Calculated properties

- MnAlB3O7 in Cmme, no. 67, double counting: following, bands: pbesol, kelvin: 600: PBEsol+DMFT at 600 K with no U on the anions magnetic ions' share of the states at the poorer edge of the gap by DMFT, taken as 0 if there is no gap or a wide band sets it 0.00 %
- ScSbSe2 in P-1: r2SCAN+rVV10 volume 26.7 Å³/atom
- GaRhWO6 in P42nm: r2SCANh volume 10.5 Å³/atom
- Fe3O5 in C2/c, no. 15, double counting: following, bands: pbesol, kelvin: 600: PBEsol+DMFT at 600 K magnetic ions' share of the states at the poorer edge of that gap 0.00 %
- Cu6ZnO4 in I222: r2SCAN+U+rVV10 shear modulus 15 GPa, Young's modulus 43 GPa
- CoNi2Ge2 in C2/m, no. 12: DFT-r2SCAN density 8.43 g/cm³, energy above competing phases 143 meV/atom, cohesive energy 4.43 eV/atom, states at Fermi level 0.29 per eV per atom
- Fe3MoO6 in R-3, no. 148: r2SCAN+U net moment 0.00 μB/atom
- K3TaSe5 in P21: rev-vdW-DF2 volume 27.8 Å³/atom
- Li2CdSnGe in Imma: DFT-r2SCAN net moment 0.00 μB/atom
- HgMn4Te4 in P4/nmm, no. 129: r2SCAN+rVV10 shear modulus 12 GPa, Young's modulus 29 GPa
- post-aragonite SrCO3 in Pmmn: DFT-r2SCAN density 4.22 g/cm³, energy above competing phases 91 meV/atom, cohesive energy 5.96 eV/atom; vs experimental value: SrCO3 (strontianite, Pnma): density 3.7 g/cm³
- AgBr in P-421m: AFQMC on cohesion (against r2SCAN+rVV10) correction by AFQMC to the cohesive energy -0.11 eV per atom
- Sr3YCu8O16 in P-4, no. 81, double counting: following, bands: pbesol, kelvin: 600: PBEsol+DMFT at 600 K, paramagnetic paramagnet's gap by DMFT 0.0 eV, mass enhancement by DMFT 1.31, electronic heat capacity coefficient γ by DMFT, per formula unit 27.1 mJ/(mol K²), paramagnet's largest lasting local moment along one axis by DMFT 0.14 μB, largest instantaneous local moment along one axis by DMFT 0.83 μB
- SrZr(BO3)2 in R-3, no. 148: DFT-r2SCAN energy of formation -3.17 eV/atom
- Fe3AsO6 in R3, no. 146: r2SCAN+U largest atomic moment 3.94 μB, magnetisation 0.00 T, lead of parallel spins over the best other order -126.3 meV per magnetic atom
- Ag6Sn in Cmmm, no. 65, without spin polarization: DFT-r2SCAN energy of formation 0.03 eV/atom
- GdCu2O4 in C2/c, no. 15: a test of r2SCAN+U's magnetic order (no splitting calculated) (remark: not an altermagnet, but too close in energy to one to be ranked) mean altermagnetic splitting in HSE06 0.000 eV
- Sr13La6O19 in R-3, no. 148: DFT-r2SCAN density 5.81 g/cm³, cohesive energy 5.63 eV/atom
- Dy2PdGeO6 in P-4m2, no. 115: DFT-r2SCAN energy of formation -2.61 eV/atom
- TiMo4Ga2 in Pm, no. 6: DFT-r2SCAN energy above competing phases 3 meV/atom, states at Fermi level 0.43 per eV per atom
- Re3Se4F in C2/m: r2SCAN+rVV10 bulk modulus 46 GPa
- Hg2AsBr in I-42d, no. 122, (1 0 1) facet: r2SCAN+rVV10 surface energy 0.23 J/m2
- LaTiAs2 in C2/m, no. 12: r2SCAN+rVV10 net moment 0.00 μB/atom
- CaY2O4 in Fd-3m, no. 227: r2SCANh computed least direct gap 5.77 eV, computed band gap with spin-orbit coupling 5.66 eV, density 4.25 g/cm³, energy above competing phases 58 meV/atom